Simulation summary

According to r2SCAN+SOC, orthorhombic PdS2O5 (No. 63) has a magnitude of the valence-band spin splitting of 0.00 meV, a linear spin-splitting coefficient for holes of 0.00 eV Å, a conduction-band spin splitting of 0.00 meV and a k-linear conduction-band spin-splitting coefficient of 0.00 eV Å.